Computed values

Formula, System, Method, Remark, net Mo gain per ALD cycle at a substrate temperature of 400 °C [atoms/nm²]
Mo deposition on an Mo(110) substrate by thermal ALD with sequential exposures to Mo(C6H6)2 and then (CH3)2NNH2, "doses: 10 Pa for 2 s then 100 Pa for 10 s, with 5 s purges", a mean-field microkinetic model on optB88-vdW//rev-vdW-DF2 (worse than guessing on published processes), "this model missed its lab check; the model has no sink for the precursor's carbon, so any that stays limits growth; saturation is unsure, as dense layers rebuild the surface; no growth of Mo, with solid C favoured; that may be false, as this functional puts deposition too far uphill; the precursor alone deposits more if its residues can form a compound", 0.00